Simulation summary

We ran r²SCAN+rVV10 on a shorted capacitor with a tetragonal BaTiO3 (001) ferroelectric layer (P4mm) on SrRuO3(001) and under SrVO3(001), each electrode SrO-terminated at the film (17 cation planes thick, ending in TiO2, cubic perovskite SrRuO3 and cubic perovskite SrVO3 strained to fit the film, abrupt single-domain model, polarized away from the top interface, reached by spontaneous reversal from the opposite polarity, at the interface that the polarization points away from) (remark: not checked against measurements) and found that its density of atomic contacts across the interface between film-side Ti and electrode-side O is 6.4 per nm², its shortest Ti(film)–O(electrode) distance is 2.05 Å, its mean contact distance d(Ti_film–O_electrode) is 2.05 Å, its density of atomic contacts across the interface between film-side O and electrode-side Sr is 25.4 per nm², its shortest O(film)–Sr(electrode) distance is 2.68 Å and its mean contact distance d(O_film–Sr_electrode) is 2.68 Å.